Calculated properties

PW91 run on pyrite-type nickel disulphide (space group #205), Sn-on-Ni substitution (Sn_Ni), 25% Sn finished: density of states within about 0.4 eV of the Fermi level = 0.717 states/eV per atom
PBE+D3(BJ) run on orthorhombic tungsten(IV) telluride, I-on-Te substitution (I_Te) (site 3 of 4), 1 in 16 finished: density of states within about 0.4 eV of the Fermi level = 0.311 states/eV per atom